Simulation summary

MACE-MPA-0 (machine-learned potential) predicts that Ag3VS3Se [R3m, No. 160] has a polycrystalline shear modulus in the Voigt-Reuss-Hill approximation of 4.80 GPa, an E_Hill of 12.97 GPa, a c11 of 29.24 GPa, a c12 of 17.03 GPa, a c13 of 13.45 GPa and a c33 of 11.98 GPa.